{"formula": "oxygen vacancy near the a-Al2O3/a-SiO2 interface", "case": "2.1 Å into the amorphous Al2O3 from interface 1, total charge +2, reaction: H in the O vacancy + H on a nearby anion → the vacancy + H2", "xc": "HISS + transition-state theory with a kT/h prefactor", "remark": "one path at one site in one model; an end point may not be fully relaxed; may include a change elsewhere in the stack; not checked against measurements", "decadic logarithm of the ZPVE-corrected rate constant of the reverse reaction in s⁻¹ at 125 °C": -1.1, "decadic logarithm of the ZPVE-corrected rate constant of the reverse reaction in s⁻¹ at 400 °C": 4.9}
{"formula": "O dangling bond on a single Si near the SiO2/Si(001) interface (model 3)", "case": "5.3 Å into the amorphous SiO2 from interface 1, total charge 0, reaction: O-H + H′2 → O-H′ + HH′", "xc": "r2SCAN + transition-state theory with a kT/h prefactor", "remark": "one path at one site in one model; the products have a lower arrangement; the same calculation in HSE06 missed its lab check", "decadic logarithm of the ZPVE-corrected rate constant of the reverse reaction in s⁻¹ at 125 °C": -22.4, "decadic logarithm of the ZPVE-corrected rate constant of the reverse reaction in s⁻¹ at 400 °C": -7.7}
{"formula": "near-interface Si dangling-bond defect (two Ge neighbors, one O neighbor) in HfO2/SiO2/strained Si0.75Ge0.25(001) (lattice-matched in plane to Si)", "case": "0.4 Å into the Si0.75Ge0.25 from interface 4, the lower (001) face of Si0.75Ge0.25 against SiO2, total charge 0, reaction: Si-H + H2S → Si-SH + H2", "xc": "r2SCAN+rVV10 + transition-state theory with a kT/h prefactor", "remark": "one path at one site in one model; the products have a lower arrangement; not checked against measurements", "decadic logarithm of the ZPVE-corrected rate constant of the reverse reaction in s⁻¹ at 125 °C": 0.5, "decadic logarithm of the ZPVE-corrected rate constant of the reverse reaction in s⁻¹ at 400 °C": 5.8}
{"formula": "an O vacancy near the interface of SiO2 on Si0.5Ge0.5(001) strained to Si", "case": "5.7 Å into the amorphous SiO2 from interface 1, total charge +1, reaction: Si-H-Si → Si-Si + H on a nearby anion", "xc": "r2SCAN + transition-state theory with a kT/h prefactor", "remark": "one path at one site in one model; the products have a lower arrangement; not checked against measurements", "decadic logarithm of the ZPVE-corrected rate constant of the reverse reaction in s⁻¹ at 125 °C": -3.2, "decadic logarithm of the ZPVE-corrected rate constant of the reverse reaction in s⁻¹ at 400 °C": 3.6}
{"formula": "a Si dangling bond (backed by two Si and one O) near the interface of HfO2 on Si(001)", "case": "0.6 Å into the Si from interface 2, the lower (001) face of Si against HfO2, total charge 0, reaction: Si• + H2O → Si-OH + H", "xc": "HSE06 + transition-state theory with a kT/h prefactor", "remark": "one path at one site in one model; the released atom ends up bonded, not free; an end point may not be fully relaxed; more than one step, with one saddle converged; not checked against measurements", "decadic logarithm of the ZPVE-corrected rate constant of the reverse reaction in s⁻¹ at 125 °C": -3.1, "decadic logarithm of the ZPVE-corrected rate constant of the reverse reaction in s⁻¹ at 400 °C": 3.6}